## potassium hexachlorotantalate(V) (KTaCl6) [R-3, #148]
r2SCAN+rVV10 results
calculated E_gap: 3.1 eV

## Ag1 Hg24 Se32 Zn7 [I-42m, #121]
r2SCAN+rVV10 results
calculated E_gap: 0.0 eV

## BaTe2F10 [C2/c]
G0W0 with spin-orbit coupling results
calculated E_gap: 8.4 eV

## Zn2SnGeN4 [Pmn21]
DD-r2SCANH with spin-orbit coupling results
calculated E_gap: 2.2 eV

## Hf2 O5 Pb1 [Cmmm, #65]
G0W0 with spin-orbit coupling results
calculated E_gap: 2.7 eV

## Ag3 Au2 Mg1 [R32, #155]
r²SCAN results
calculated E_gap: 0.0 eV

## Ag3 Pt7 [Amm2, #38]
r²SCAN results
calculated E_gap: 0.0 eV

## S5 Sm2 Zr1 [Pnma, #62]
HSE results
remark: 4f levels left out
calculated E_gap: 1.9 eV